First-principles data

| Formula | Symmetry | Case | experiment | Method | Remark | Result |
|---|---|---|---|---|---|---|
| Pt2AgZn | Pmmm | - | - | DFT (PBEsol) | - | lowest optical phonon at the zone centre (negative if imaginary) 76.09 cm⁻¹ |
| MnCoAs4 | P2/m | +2% biaxial strain parallel to (001), zero out-of-plane strain | - | DFT (PBEsol) | - | mean distance to the nearest neighbour 2.376 Å; shortest distance from As to its first shell of neighbours 2.376 Å; longest distance from As to its first shell of neighbours 2.554 Å |
| V2MoS6 | P42/mnm | - | - | DFT (PBEsol) | - | density of states within about 0.4 eV of the Fermi level 0.682 states/eV per atom |
| BaFe4O6 | C2/m | - | - | PBE+U | - | volume 12.4 Å³ per atom |
| La2Zr2O7 pyrochlore | - | under uniaxial strain of +4.5% in the [001] direction | - | RPBE | - | mean electron mass 1.04 electron masses |
| Pd6AlBi | P4/mmm | under uniaxial strain of -0.5% in the [001] direction | - | PET-MAD-S 1.6 (machine-learned potential) | - | energy relative to the unstrained cell 0.130 meV/atom; uniaxial stress, positive in tension -0.528 GPa |
| RbLuSbI | R3m | at p = 4 GPa | - | SevenNet-0 (machine-learned potential) | - | volume 33.9 Å³ per atom |
| LiO8 | C2/m | +2% biaxial strain in the (001) plane | - | PBE+D3(BJ) | - | theoretical band gap 0.00 eV |
| rocksalt YSe | Fm-3m | (001) biaxial strain, ε = +1.2% | - | r2SCAN meta-GGA | - | density 5.718 g/cm³; mean distance to the nearest neighbour 2.870 Å; shortest distance from Y to its first shell of neighbours 2.870 Å; longest distance from Y to its first shell of neighbours 2.914 Å; strain normal to the (001) plane -0.323 % |
| Sc2CS | P3m1 | -2.25% biaxial strain parallel to (0001), zero out-of-plane strain | - | DFT-LDA | - | theoretical band gap 1.11 eV |
| ZrAl2Sn | Pmm2 | under uniaxial strain of -1% in the [100] direction | - | DFT (PBE) | doubtful: the differences between the cells may be largely numerical noise or rounding | mean distance to the nearest neighbour 2.970 Å; shortest distance from Al to its first shell of neighbours 2.953 Å |
| ordered Ga0.5Al1.5O3 | R3 | - | - | DFT-LDA | - | volume 8.6 Å³ per atom |
| calcite-type CdCO3 | - | - | refractive index 1.612 (otavite, calcite type, at 589 nm, along c) | DFT (PBE) | - | lowest optical phonon at the zone centre (negative if imaginary) 94.58 cm⁻¹; mean electronic relative permittivity 3.322; long-wavelength refractive index (mean over directions) 1.823; birefringence (extraordinary less ordinary index) -0.254 |
| SiGeP2O | P21 | - | - | DFT (PBEsol) | - | energy of formation -0.61 eV per atom |
| CsRbPb2Sn2O7 | P3 | uniaxial [1-100] strain of +3%, laterally clamped | - | DFT (PBEsol) | doubtful: the cells may differ in a second way, such as a distortion that only some of them made, so their differences needn't come from the stated change | mean distance to the nearest neighbour 2.165 Å; shortest distance from Sn to its first shell of neighbours 1.957 Å; longest distance from Sn to its first shell of neighbours 1.981 Å |
| AuTlTe2 | I-4m2 | (001) biaxial strain, ε = -2.25% | - | r2SCAN meta-GGA | without LO-TO splitting | top optical phonon 130 cm⁻¹ |
| TiVSi4 | Amm2 | (010) biaxial strain, ε = -2.4% | - | r2SCAN meta-GGA | - | theoretical band gap 0.00 eV |
| Ta2VN3 | P-6 | - | - | TPSS | doubtful: it includes the strain energy of another functional's geometry | energy of formation -1.09 eV per atom |
| LaNiZn2 | Cmmm | +1.2% uniaxial strain along [010] | - | DFT (PBEsol) | - | density of states within about 0.2 eV of the Fermi level 0.645 states/eV per atom; uniaxial stress, positive in tension 0.869 GPa |
| NaYBi6 | P4/mmm | under uniaxial strain of +1.5% in the [001] direction | - | DFT (PBEsol) | - | lattice constant a 4.788 Å; lattice constant c 10.14 Å; density 9.761 g/cm³; mean distance to the nearest neighbour 3.385 Å; shortest distance from Na to its first shell of neighbours 3.385 Å; longest distance from Na to its first shell of neighbours 3.499 Å |
| tetragonal SrSnO3 | I4/mcm | - | - | MACE-MPA-0 (machine-learned potential) | - | lowest optical phonon at the zone centre (negative if imaginary) -85.61 cm⁻¹ |
| VZrSe4 | P-6m2 | fixed VReSe4 cell | - | vdW-DF2 | - | density of states within about 0.2 eV of the Fermi level 0.292 states/eV per atom; spin polarisation near the Fermi level -21.19 %; largest spin moment on one atom 1.007 μB |
| ordered Na0.75Li0.25S | P3m1 | - | - | PBEsol+D3(BJ) | - | volume 19.3 Å³ per atom |
| PbSrHf2O6 | P4/mmm | at p = 12 GPa | - | GW (G0W0@PBE) | - | theoretical band gap 4.25 eV |
| Ge2CO2 | I-4m2 | (001) biaxial strain, ε = -0.5% | - | PBE+D3 | - | volume 12.3 Å³ per atom |
| Hf3WTi2N6 | C2/m | - | - | r2SCAN meta-GGA | - | energy of formation -1.64 eV per atom |
| akimotoite (MgSiO3) | R-3 | at p = 2.5 GPa | MgSiO3 (ilmenite, R-3) at ambient pressure: density 3.8 g/cm³ (298 K) | r2SCAN meta-GGA | - | density 3.857 g/cm³; mean distance to the nearest neighbour 1.804 Å; shortest distance from Mg to another atom 1.983 Å |
| ZnGeI6 | - | sheet | - | PW91 | - | theoretical smallest direct gap 0.462 eV |
| ordered Ga0.5Al0.5N | I41/amd | - | - | DFT (PBE) | - | theoretical smallest direct gap 2.023 eV |
| ordered Sn0.75Ge0.25O | P21 | - | - | HSE06@PBE | - | theoretical smallest direct gap 2.222 eV |
| SnMgS2 | P4mm | at p = 4 GPa | - | rev-vdW-DF2 | doubtful | density of states within about 0.4 eV of the Fermi level 0.093 states/eV per atom |
| ordered Cd0.5Zn0.5Se0.5Te0.5 | P3m1 | under uniaxial strain of -3% in the [1-100] direction | - | PET-MAD-S 1.6 (machine-learned potential) | without LO-TO splitting | top optical phonon 203 cm⁻¹ |